{"compound": "NaIn5Te8", "space_group": "I-4m2", "system": "(112) slab", "method": "r²SCAN+rVV10", "specific surface energy [J/m^2]": 0.3}
{"compound": "MgAl3", "space_group": "P3m1", "system": "(10-13) slab", "method": "r²SCAN", "specific surface energy [J/m^2]": 0.8}
{"compound": "Nd4Ti3O12", "space_group": "R-3", "system": "(10-17) slab", "method": "r²SCAN", "specific surface energy [J/m^2]": 1.2}
{"compound": "BeTa2SiO8", "space_group": "I-4m2", "system": "(112) slab", "method": "r²SCAN", "specific surface energy [J/m^2]": 1.4}